- aluminum oxide bromide (AlOBr) [Pca2_1]: r²SCAN+rVV10 nearest-neighbour Al–O distance 1.79 Å, nearest-neighbour Al–Br distance 2.23 Å
- Ti2NiIrCu2Al2 [P-4m2]: DFT-r2SCAN nearest-neighbour Cu–Al distance 2.57 Å, nearest-neighbour Ni–Al distance 2.57 Å, nearest-neighbour Ti–Cu distance 2.57 Å, nearest-neighbour Ti–Ni distance 2.57 Å, nearest-neighbour Ti–Ir distance 2.61 Å
- Cu2(OH)3Cl [P21/c]: DFT-r2SCAN nearest-neighbour O–H distance 0.97 Å, nearest-neighbour Cu–O distance 1.92 Å, nearest-neighbour H–Cl distance 2.05 Å
- Sc8Ge3BiTe4 [R-3m]: DFT-r2SCAN nearest-neighbour Sc–Ge distance 2.74 Å, nearest-neighbour Sc–Bi distance 2.89 Å, nearest-neighbour Sc–Te distance 2.91 Å
- WMoPd4 [P4/mmm]: DFT-r2SCAN nearest-neighbour Mo–Pd distance 2.74 Å, nearest-neighbour W–Pd distance 2.74 Å
- CaNiGeSi2 [I4mm]: DFT-r2SCAN nearest-neighbour Ni–Si distance 2.27 Å, nearest-neighbour Ni–Ge distance 2.34 Å, nearest-neighbour Ca–Ge distance 3.02 Å
- La2HTe2F [P-6m2]: DFT-r2SCAN nearest-neighbour La–F distance 2.47 Å, nearest-neighbour La–H distance 2.47 Å, nearest-neighbour La–Te distance 3.31 Å
- CoZn5 [P-62m]: DFT-r2SCAN nearest-neighbour Co–Zn distance 2.59 Å, NN Zn–Zn separation 2.62 Å